First-principles data

formula & symmetry & method & result \\
\hline
YTiCu & #129 & DFT (PBEsol) & Voigt–Reuss–Hill shear modulus 33.49 GPa; polycrystalline Young's modulus (Hill) 88.96 GPa; elastic stiffness c11 121.5 GPa; elastic stiffness c12 55.85 GPa; elastic stiffness c13 72.80 GPa; elastic stiffness c33 137.9 GPa \\
Ga$_4$BP$_5$ & #119 & PET-OMat-S+D3(BJ) (machine-learned potential) & Voigt–Reuss–Hill shear modulus 58.73 GPa; polycrystalline Young's modulus (Hill) 146.0 GPa; elastic stiffness c11 181.2 GPa; elastic stiffness c12 35.26 GPa; elastic stiffness c13 63.54 GPa; elastic stiffness c33 164.3 GPa \\
Mg$_2$ScWO$_6$ & #12 & SevenNet-l3i5 (machine-learned potential) & Voigt–Reuss–Hill shear modulus 73.92 GPa; polycrystalline Young's modulus (Hill) 192.4 GPa; maximum phonon frequency at Γ (simulation cell) 806.5 cm-1; ν (Hill average) 0.301; polycrystalline longitudinal sound velocity 6.956 km s⁻¹; transverse sound velocity v$_t$ of the polycrystalline aggregate 3.708 km s⁻¹ \\
chalcopyrite CuGaS$_2$ & #122 & DFT (r2SCAN) & Voigt–Reuss–Hill shear modulus 38.54 GPa; polycrystalline Young's modulus (Hill) 100.5 GPa; elastic stiffness c11 115.5 GPa; elastic stiffness c12 68.43 GPa; elastic stiffness c13 70.58 GPa; elastic stiffness c33 118.1 GPa \\